Calculated properties

We ran r2SCAN with a full core hole on an O atom (of a hydroxyl; neighbours Ga at 1.86 Å (which has 5 O), In at 2.26 Å (6 O); H at 0.982 Å; 0.98 Å from the defect) at interstitial H (charge +1; as a hydroxyl; nearest metals Ga at 2.3 Å, Ga at 2.5 Å, Ga at 2.7 Å, In at 2.9 Å and In at 3.1 Å) in amorphous In-Ga oxide (In:Ga = 1:5) (1 eV broadening, energy scale calibrated to ZnO's measured peak) (remark: such values missed their lab check; a learned potential made the glass) and found that its oxygen K-edge XAS onset (0.25 Mb cross-section threshold) is 533.49 eV, its center of gravity of the O K-edge absorption from 528 to 548 eV is 539.67 eV, its O K-edge XAS peak position (1st of 2 peaks) is 537.6 eV and its hν at the 2nd of 2 O K-edge absorption maxima is 539.3 eV.

When interstitial Ag in monoclinic HfO2 (P21/c) (charge 0, spin 1/2, about C1 symmetry, nucleus: Hf with 7 O at 2.06 to 2.27 Å and 1 Ag at 2.75 Å, 2.75 Å from the atom with the most spin) is calculated with PBEsol on HSE06 geometries (remark: hardly checked against measurements for such a metal; this charge is never the stable one; the orbital term is left out, and may be large; the isotropic part lacks core polarization), the ¹⁷⁷Hf isotropic hyperfine parameter a_iso is 7.80 MHz and the ¹⁷⁷Hf anisotropic hyperfine parameter b (A∥ = a + 2b) is 4.10 MHz.

When La on Zr's site (2.9 Å into the orthorhombic Hf0.5Zr0.5O2 from the electrode's outer plane that the polarization points away from; nearest its centre are La at 0.0 Å, O at 2.2 Å and O at 2.3 Å) in a stack of orthorhombic Hf0.5Zr0.5O2 between TiN(111) electrodes with 5.6 more O per nm² is calculated with PBEsol on r2SCAN geometries (remark: atoms' shifts narrowly missed their lab check; one small model of the interface; the oxide has a head-to-head domain wall), the defect-induced initial-state ΔEB(Ti 2p) for one atom at a distance of 3.7 Å from the defect center is 0.04 eV and the defect-induced initial-state ΔEB(Zr 3d) for one atom at a distance of 3.7 Å from the defect center is -0.06 eV.

When the band of the Si-O stretch of OH bonded to Hf and Si (one mode per cell) at the reacting site after the step O-H* + HfCl4 → O-HfCl3* + HCl on α-quartz SiO2(0001) with 9.7 geminal silanols per nm² (1.4 nm² cell) is calculated with r2SCAN+rVV10 (remark: such values missed their lab check in r2SCAN+rVV10; the product may have lower forms; less sure, as it couples to atoms that were held), the ν̃_harm is 822 1/cm and the harmonic frequency with H replaced by D is 812 1/cm.

When the point defect Sr_Zr in monoclinic ZrO2 (No. 14) (μ_tot(q = -1) = 1 μB, μ_tot(q = -2) = 0 μB) is calculated with r2SCAN (remark: one charge is never the lowest (negative U); such energies were too low in their lab check), the vertical luminescence energy for conduction-band electron capture, initial defect charge -1 is 2.31 eV.

We ran r2SCAN+rVV10 on a 3-atom niobium cluster supported on bare β-Si3N4(0001) (lowest in energy among the heaped or upright isomers) (remark: the surface is metastable, as it has a lower form) and found that its smallest Nb-Nb separation within the cluster is 2.27 Å, its closest contact with a surface N atom is 2.00 Å, its Bader charge transfer from the cluster to the support (positive when the cluster loses electrons) is 2.23 e, its net Hirshfeld spin moment of the cluster is 0.4 μ_B and its cluster adhesion energy referenced to the unrelaxed gas-phase cluster in its supported shape (positive means bound) is 10.05 eV.

We ran PBEsol on cubic GaSb (gallium antimonide) (No. 216) ((111)[11-2] shear loading, all other σij = 0) and found that its true shear stress τ at γ = 21% is 3.15 GPa, its true shear stress τ at γ = 24.5% is 3.19 GPa, its true shear stress τ at γ = 28% is 3.16 GPa and its true shear stress τ at γ = 31.5% is 2.99 GPa.

When the point defect Sr_Hf in HfZrO4 (hafnium zirconium oxide) (No. 7) (polar orthorhombic phase, Hf and Zr in alternate (001) planes, charge 0, atom: Hf with 8 O at 1.99 to 2.58 Å, 3.7 Å from the defect) is calculated with r2SCAN, the ground-state partial charge on hafnium from Bader analysis is 2.63 e and the Δq_Bader(Hf) relative to the pristine bulk is -0.03 e.

We ran PW6B95-D3(BJ)//ωB97X-D3(BJ) on the post-reaction complex of the ligand exchange BHCl2 + AlH3 → BH2Cl + AlH2Cl in the gas phase (singlet state) (remark: not checked against measurements) and found that its enthalpy relative to the separated reactants at 298 K is -215.3 kJ/mol.

We ran binary-encounter-Bethe (BEB) theory on G0W0 levels//ωB97X-D3(BJ) on gaseous VCp (name: (cyclopentadienyl)vanadium) (remark: not checked against measurements) and found that its Maxwellian electron-impact ionization rate coefficient at Te = 2 eV is 2.3e-15 m³/s, its Maxwellian electron-impact ionization rate coefficient at Te = 3 eV is 9.9e-15 m³/s, its Maxwellian electron-impact ionization rate coefficient at Te = 5 eV is 3.9e-14 m³/s and its Maxwellian electron-impact ionization rate coefficient at Te = 10 eV is 1.5e-13 m³/s.

When an In atom (with a share of the trapped electrons; neighbours O at 2.12, 2.20, 2.34 and 2.50 Å; nearest metal Ga at 2.67 Å; 1.83 Å from the defect) at an O vacancy holding one H (charge -1; as H on metal; the missing O was bonded to 1 In, 1 Ga and 1 Zn; nearest metals Ga at 1.5 Å, In at 1.8 Å, Zn at 2.3 Å, In at 3.4 Å and Ga at 3.6 Å) in a-In–Ga–Zn–O with cation ratio In:Ga:Zn = 1:4:1 is calculated with LAK on r2SCAN geometries (remark: such values missed their lab check, which had only other elements; a learned potential made the glass; metals trap two of the electrons, and in HSE06 such forms are almost never as stable as charge +1), the C_Q (e²qQ/h) of ¹¹⁵In is -401 MHz and the electric-field-gradient (EFG) asymmetry η is 0.77.

When Ni on Si's site near the interface of pseudomorphic Si0.75Ge0.25 on Si(001) (2.1-Å depth into Si0.75Ge0.25 relative to interface 1, bonded to 4 Si atoms) is calculated with HSE06 (remark: one site in one model), the effective correlation energy U_eff at charge state 0 is 0.59 eV and the effective correlation energy U_eff at charge state -1 is 0.38 eV.

We ran ωB97M-V/SMD//B3LYP-D4 on Ge–O bond cleavage in Ge(OH)3-OGe(OH)3 (a cluster model of GeO2) by OH⁻ in aqueous solution (1 M etchant, 2 more waters treated explicitly, associative channel) (remark: this method missed its lab check; the change with temperature is unreliable) and found that its free energy of activation ΔG_act (80 °C, max. rise from reactants or any prior minimum) is 33.4 kJ/mol and its log10 of the Eyring rate constant per bond (s⁻¹) at 80 °C and 1 M etchant is 7.9.

When Y2O3 (Ia-3) (bixbyite-type structure, in shear on (011) along [100], other stresses relaxed) is calculated with r2SCAN, the ΔV/V0 at shear strain γ = 1.4% is 0.0 %, the ΔV/V0 at shear strain γ = 3.5% is 0.0 %, the ΔV/V0 at shear strain γ = 7% is 0.0 %, the ΔV/V0 at shear strain γ = 10.5% is 0.0 %, the ΔV/V0 at shear strain γ = 14% is 0.0 % and the ΔV/V0 at shear strain γ = 17.5% is -0.1 %.

When a surface O atom (bonded to Ga, Zn and In, and to Hf of the adsorbate; 1.9 Å below the adsorbate-free surface's top heavy atom) beside the adsorbed product of the step O-HfCl3* + H2O → O-HfCl2(OH)* + HCl (earlier: HfCl4 binds at O-H and loses Cl as HCl) on am-InGaZnO4 with a surface OH concentration of 6.9 per nm² (adsorbate coverage of 0.86 per nm²) is calculated with r2SCAN on r2SCAN+rVV10 geometries (remark: one small patch, and a learned potential made the glass; the surface is metastable, as it has a lower form; the product may have lower forms), the initial-state Bader charge of O (no core hole) is -1.31 e and the final-state Bader charge of O, including the core-hole charge is -0.82 e.

We ran RPBE//rev-vdW-DF2 on H loss from adsorbed CH3CH(CH3)OH to give CH3CH(CH3)O* and H* on Mo(110) after preadsorption of 2.3 C5H5 per nm² (simulation cell of 1.75 nm² in the surface plane) (remark: the clean surface's cell may differ in width) and found that its transition-state destabilization relative to the clean surface, both energies referenced to the gas (positive = less stable) is 0.56 eV.

When the aqueous cleavage of the Si-N bond of Si(NH2)2(OH)-N(SiH3)2 (a cluster model of silicon nitride) by two HF (3 further explicit waters, etchant at 1 mol/L, its parts already together, associative path) is calculated with ωB97M-V/SMD//B3LYP-D4 (remark: this method missed its lab check), the relative Gibbs energy of intermediate 3 (adduct, 25 °C, separated reactants = 0) is -111.8 kJ/mol, the Gibbs free energy of the fourth transition state (2 H transfers) relative to the separated reactants at 25 °C is -39.1 kJ/mol, the free energy ΔG of the fourth reaction intermediate referenced to infinitely separated reactants (adduct, 25 °C) is -40.2 kJ/mol, the Gibbs free energy of TS5 (H transfer) relative to the separated reactants at 25 °C is -32.2 kJ/mol, the G_rel of the 5th intermediate (adduct, T = 25 °C, referenced to separated reactants) is -45.2 kJ/mol and the free energy of the sixth transition state (Si-N bond breaking) relative to the isolated reactants at 25 °C is -41.0 kJ/mol.

When vapor-phase GeH2 insertion into a bond of TaBr5 producing Ta(GeH2Br)Br4 is calculated with CCSD(T)//ωB97X-D3(BJ) (remark: the same calculation in ωB97M-V missed its lab check on transition metals' reaction enthalpies; the bond is only partly broken in the product), the ΔH_rxn at 298 K is -172.0 kJ/mol.

When a single O vacancy in the near-interface region of an amorphous SiO2/(-201)-oriented β-Ga2O3 structure (1.7 Å into β-Ga2O3 from interface 2, site bonded to 3 Ga) is calculated with r2SCAN (remark: one site in one model; a metastable level in HSE06; a nearby site is lower; a lower state of another sort isn't counted; includes a wider rearrangement of the stack; not converged with the cell's size; the same calculation in HSE06 missed its lab check), the thermodynamic transition level ε(+2/+1) relative to the β-Ga2O3 VBM is 2.06 eV.

We ran r2SCAN-D4/SMD//B3LYP-D4 with no outer waters on [Zr(H2PO4)(OH)(H2O)6]²⁺ + H3PO4 ⇌ [Zr(H2PO4)2(H2O)6]²⁺ + H2O in water (ligand, in any protonation state: phosphate) (remark: not checked against measurements, and ωB97M-V/SMD's mean absolute error on binding constants is 9.3 log units) and found that its logarithmic equilibrium constant log K at 25 °C is 8.0.

When gaseous Cu(acac)(thf) (name: (acetylacetonato)(tetrahydrofuran)copper) is calculated with G0W0@ωB97X-D3(BJ)//ωB97X-D3(BJ) (remark: not checked against measurements), the BE of occupied level 1 (levels counted from the highest, degeneracies grouped) is 6.8 eV, the BE of occupied level 2 (levels counted from the highest, degeneracies grouped) is 7.7 eV, the BE of occupied level 3 (levels counted from the highest, degeneracies grouped) is 8.0 eV, the BE of occupied level 4 (levels counted from the highest, degeneracies grouped) is 8.3 eV, the BE of occupied level 5 (levels counted from the highest, degeneracies grouped) is 8.5 eV and the BE of occupied level 6 (levels counted from the highest, degeneracies grouped) is 9.6 eV.

We ran r2SCAN+rVV10 on a top In atom (originally bonded to 3 O and 3 F) carrying 3 OH (the surface has 3 F fewer) on fluorinated (111) facet of bixbyite In2O3 carrying 3.4 F per square nanometre (lateral cell area of 1.78 nm²) and found that its Bader atomic charge of In is 1.97 e, its total Bader charge of the ligands is -2.03 e, its outward displacement Δz of the indium atom is 0.06 Å, its shortest In–surface bond length is 2.12 Å and its CN of In to the surface (remaining bonds, excluding ligands) is 3.

When one impact of a neutral 50 eV Ar atom on two-dimensional MoS2 monolayer (target at 0 K, bombarded at 75° to the normal, line of incidence 1.18 and 0.63 Å from two S atoms in the top surface plane, depth zero at the highest host atom, negative on the vacuum side) is calculated with r2SCAN molecular dynamics (remark: one trajectory, not a mean), the potential energy change at 0.8 fs is -0.02 eV, the potential energy change at 5 fs is 0.00 eV, the potential energy change at 9.2 fs is 0.02 eV, the potential energy change at 13.4 fs is 0.02 eV, the potential energy change at 17.6 fs is 0.03 eV and the potential energy change at 21.8 fs is 0.14 eV.

When Al3Sc (Pm-3m) (L12 structure, in shear on (001) along [110], other stresses relaxed) is calculated with r2SCAN (remark: not checked against measurements; approximate; only a few wavevectors were tested), the Cauchy stress at the first lattice instability (soft-phonon type) is 11.9 GPa and the engineering shear strain γ at first instability is 21.2 %.